Calculated properties

* ring-opening reaction of cyclo[C(C)CCC(C)CHCH]* to adsorbed CCCHCHC(C)CC over Ru(10-15): optB88-vdW//rev-vdW-DF2 (remark: the same calculation in rev-vdW-DF2 missed its lab check) activation barrier from the adsorbed reactant 1.09 eV
* surface reaction NO_ads → N_ads + O_ads on the Si termination of PtSi(011) (cell parameters b < a < c): r²SCAN+rVV10//rev-vdW-DF2 (remark: the same calculation in rev-vdW-DF2 missed its lab check) activation barrier from the adsorbed reactant 0.50 eV
* surface reaction Ti(HI)(NH)I_ads → Ti(NH)I_ads + HI_ads at the N/Ti-terminated (100) surface of TiN: RPBE//rev-vdW-DF2 activation barrier from the adsorbed reactant 0.28 eV
* the reaction RhCp(CO)2* → Rh(CO)2* + (Cp)* on Rh(111) precovered with 5.1 H per nm², 1.57 nm² cell: RPBE//rev-vdW-DF2 (remark: only an estimate, as no saddle converged; DFT didn't follow the whole path) activation barrier from the adsorbed reactant 1.01 eV, energy of the transition state relative to the gas-phase reactant -0.32 eV
* H-transfer step from adsorbed BH3 to the Co(0001) surface, BH3* → BH2* + H*: optB88-vdW//rev-vdW-DF2 (remark: the same calculation in rev-vdW-DF2 missed its lab check) activation barrier from the adsorbed reactant 0.34 eV, energy of the transition state relative to the gas-phase reactant -1.80 eV
* surface reaction COOH_ads → CO_ads + OH_ads at the Co/Si-terminated (110) surface of CoSi2: rev-vdW-DF2 (remark: this method missed its lab check; the saddle is mainly another motion than the bond's breaking) activation barrier from the adsorbed reactant 0.86 eV
* surface reaction SiH3CH3* → SiH2CH3* + H* on the Si-terminated IrSi(011) surface (axes b < a < c): r²SCAN+rVV10//rev-vdW-DF2 (remark: the same calculation in rev-vdW-DF2 missed its lab check; the saddle has no imaginary mode on a rigid slab; it probably has a faster way to split; the saddle is mainly another motion than the bond's breaking) activation barrier from the adsorbed reactant 0.07 eV, energy of the transition state relative to the gas-phase reactant -0.42 eV
* loss of one N(CH3)2 ligand from Al(N(CH3)2)2(acac)* to form Al(N(CH3)2)(acac)* and N(CH3)2* on the Al/Ni termination of NiAl(110), acac: acetylacetonate: rev-vdW-DF2 (remark: this method missed its lab check) activation barrier from the adsorbed reactant 0.30 eV, energy of the transition state relative to the gas-phase reactant -1.77 eV
* reaction Ti(N(CH3)2)3(Cp)* → Ti(cyclo[CCHCHCHCH])(N(CH3)2)3* + H* on Al-terminated γ-TiAl(110): optB88-vdW//rev-vdW-DF2 (remark: the same calculation in rev-vdW-DF2 missed its lab check) activation barrier from the adsorbed reactant 1.20 eV, energy of the transition state relative to the gas-phase reactant 0.01 eV
* dissociation of adsorbed CH2OH into CHOH* and H* on Si-terminated NiSi2(111): rev-vdW-DF2 (remark: this method missed its lab check) activation barrier from the adsorbed reactant 1.45 eV
* the reaction cyclo[CH(Si)CHCHCHCH]* → (Cp)* + Si* on Ni/Si-terminated NiSi(111): rev-vdW-DF2 (remark: this method missed its lab check) activation barrier from the adsorbed reactant 0.37 eV
* the reaction CH3* → CH2* + H* on Al-terminated θ-CuAl2(001) precovered with 4.1 CH3 per nm², 1.46 nm² cell: RPBE//rev-vdW-DF2 (remark: the surface itself rearranges) activation barrier from the adsorbed reactant 1.58 eV, reverse activation barrier from the separately adsorbed products 1.71 eV, energy of the transition state less that on the clean surface, both relative to the gas 0.03 eV